O2 on the bare MgO(100) surface, coverage 0.71 per nm², intact by r2SCAN+rVV10 => shortest adsorbate–surface O–Mg distance 2.57 Å, largest change in O-O bond length on adsorption 0.001 Å